HSE06-D3//r2SCAN+rVV10 run on BCl3 adsorbate on α-quartz SiO2(0001) with 9.7 F atoms nm⁻², coverage 0.70 × 10¹⁴ cm⁻², molecular state (remark: not checked against measurements) finished: adsorption energy E_ads (negative = exothermic) = -0.28 eV
DD-r2SCAN run on 3C-SiC, silver substituting for silicon (AgSi), spin magnetic moments of 3 and 2 μB in charge states 0 and -1, respectively (remark: the spin is unsure; from an extrapolated curve; such barriers missed their lab check, and real ones can be far lower) finished: Eb,n (classical, CC diagram, q = 0 before capture) = 0.28 eV
LAK on r2SCAN geometries run on amorphous indium zinc oxide with an atomic In:Zn ratio of 2:1, In atom (bonded to 5 O; 3.55 Å from the defect) at interstitial H (charge -1; as H on metal; nearest metals In at 1.8 Å, In at 1.8 Å, In at 3.2 Å, In at 3.5 Å and In at 3.6 Å) (remark: such values missed their lab check, which had only other elements; a learned potential made the glass; usually not the lowest form at this charge; includes a lasting rearrangement of the glass) finished: ¹¹⁵In C_Q = 104 MHz
binary-encounter-Bethe (BEB) theory on Hartree-Fock orbitals with an ωB97M-V threshold run on gaseous CoCp(CO)(NMe3), name: carbonyl(cyclopentadienyl)(trimethylamine)cobalt (remark: not checked against measurements; a ground state's spin is unsure) finished: total electron-impact ionization cross section at 50 eV = 23.6 Å², total electron-impact ionization cross section at 70 eV = 25.7 Å², total electron-impact ionization cross section at 100 eV = 25.7 Å², total electron-impact ionization cross section at 200 eV = 21.4 Å², total electron-impact ionization cross section at 500 eV = 13.2 Å², total electron-impact ionization cross section at 1000 eV = 8.13 Å²
r2SCAN+rVV10 run on AlInSeTe2 monolayer of the α-In2Se3 structure type, stacked Te-Al-Se-In-Te upward from the bottom, polar form: fourfold metal down, structure: reversed, fourfold metal up, lattice of the polar form (remark: not checked against measurements) finished: Ev relative to the top-surface vacuum level (maximum at k = 0.14 × ΓM from Γ) = -4.969 eV, energy of the conduction band bottom at M with the top-side vacuum level set to zero = -3.406 eV
RPBE//r2SCAN+rVV10 run on CdF2(111), reaction Cd(C2H5)* + F* → Cd vacancy + CdF(C2H5)(g) at a top Cd atom (originally bonded to 7 F), 1.50 nm² cell (remark: not checked against measurements; a state may be metastable) finished: energy cost of releasing the etch product from the surface into the gas phase = 0.82 eV
HSE run on wurtzite GaN, beryllium substituting for gallium (BeGa), charge 0, spin 1/2, about C3v symmetry, nucleus: N with 3 Ga at 1.94 Å, with the most spin finished: smallest-magnitude principal value of the ¹⁴N hyperfine tensor = -6.27 MHz, intermediate-magnitude principal value of the ¹⁴N hyperfine tensor = -6.27 MHz, ¹⁴N HFC tensor principal value of greatest magnitude = 104 MHz, core contribution to A_iso(¹⁴N) = -37.3 MHz
r²SCAN run on amorphous indium zinc oxide with an atomic In:Zn ratio of 1:5, O atom (bonded to 2 In and 2 Zn; 2.65 Å from the defect) at an O vacancy (charge +2; the missing O was bonded to 1 In and 3 Zn; nearest metals Zn at 1.7 Å, Zn at 1.9 Å, Zn at 2.5 Å, In at 2.7 Å and Zn at 3.3 Å) (remark: such values missed their lab check; a learned potential made the glass; includes a lasting rearrangement of the glass) finished: electric quadrupole coupling constant C_Q of the O-17 nucleus = 1.77 MHz, electric field gradient asymmetry parameter = 0.39